{"formula": "Ca₂₆HgO₂₇", "sg": "Fm3̄m", "xc": "r²SCAN0", "computed band gap [eV]": 5.37}
{"formula": "Co₂FeMn", "sg": "P4/mmm", "xc": "r2SCAN", "energy of the cheapest swap of two unlike atoms [eV]": 0.05}
{"formula": "Ra₄Sb₄Se₁₁", "sg": "Pnnm", "xc": "r²SCAN+rVV10", "density [g/cm³]": 6.22, "energy above competing phases [meV/atom]": -9, "cohesive energy [eV/atom]": 3.69}
{"formula": "Al₈Be₈CoN₂₄Si₇", "sg": "P1", "xc": "r2SCAN", "volume [Å³ per atom]": 9.1}
{"formula": "CaO₆SnTi₂", "sg": "Amm2", "xc": "G₀W₀@r²SCAN (with r²SCAN's spin-orbit coupling added)", "computed least direct gap by G0W0 with spin-orbit coupling [eV]": 3.59, "computed excess of the least direct gap over the band gap by G0W0 with spin-orbit coupling [eV]": 0.00}
{"formula": "AlGa₂InO₆", "sg": "C2/c", "xc": "r2SCAN", "electronic permittivity by r2SCAN": 3.65}
{"formula": "AgAsCu₂Te₄", "sg": "I4̄2m", "case": "(1 0 3) surface", "xc": "r²SCAN+rVV10", "surface energy [J/m²]": 0.42}
{"formula": "Ta3Rh", "sg": "Pm-3n", "case": "(210) surface", "xc": "PBEsol", "work function [eV]": 4.32}